Computed values

- CH3CH2OH* dissociation to CH2CH2OH* + H* at the (111) surface of platinum: harmonic transition-state theory on RPBE//rev-vdW-DF2 (remark: the reactant is unbound in this method, so this means little) log₁₀ of the forward rate constant kf (s⁻¹) at 200 °C 2.1, log₁₀ of the forward rate constant kf (s⁻¹) at 300 °C 3.8, log₁₀ of the forward rate constant kf (s⁻¹) at 400 °C 5.0
- hexagonal La2O3 [P-3m1], Ge on La's site next to N on O's site, charge 0, at a 4-fold site of O, C1 but nearly Cs symmetry, local vibrational mode: the highest of 2 found about its light atoms, mainly a stretch of Ge-N: DFT-r2SCAN fractional contribution of the defect's nitrogen atom to the kinetic energy of the mode 0.85, fraction of the mode's kinetic energy on a Ge atom 1.79 Å from the defect's N atom 0.07, fraction of the mode's kinetic energy on one O atom 2.82 Å from the defect N atom 0.04, vibration angle of the defect's N atom with respect to the c-axis 80 °